First-principles data

[r²SCAN] CaSe5Ti2 (space group #5): ρ = 4.404 g/cc, ⟨dNN⟩ = 2.487 Å, a-axis lattice constant = 21.16 Å, unit-cell edge length b = 5.074 Å, c = 11.38 Å, angle β between the conventional lattice vectors a and c = 100.5 degrees
[r²SCAN] As2Ir2Sr (space group #139): ρ = 10.24 g/cc, ⟨dNN⟩ = 2.632 Å, a-axis lattice constant = 4.052 Å, c = 12.28 Å, Ir-site bond length averaged over the 4 nearest neighbours = 2.460 Å
[PBEsol] AsBiGe2Se5 (space group #8): ρ = 6.139 g/cc, ⟨dNN⟩ = 2.591 Å, a-axis lattice constant = 12.50 Å, unit-cell edge length b = 5.594 Å, c = 8.841 Å, angle β between the conventional lattice vectors a and c = 133.9 degrees
[r²SCAN] CrMnTa2 (space group #123): ρ = 13.54 g/cc, ⟨dNN⟩ = 2.650 Å, a-axis lattice constant = 3.059 Å, c = 6.145 Å, Mn-site bond length averaged over the 8 nearest neighbours = 2.647 Å